{"compound": "pristine (0001) facet of β-phase Si3N4", "system": "surface Si atom (bonded to 3 N, and to C of the adsorbate; 0.3 Å below the adsorbate-free surface's top heavy atom; one of 2 alike) beside intact adsorbed AlMe3, adsorbed at an areal density of 0.67/nm²", "method": "r²SCAN+rVV10", "remark": "the surface is metastable, as it has a lower form; at best metastable, as a reacted form is lower", "shortest bond length Si-N [Å]": 1.63, "longest bond length Si-N [Å]": 1.85, "bond length Si-C (to the adsorbate) [Å]": 1.95}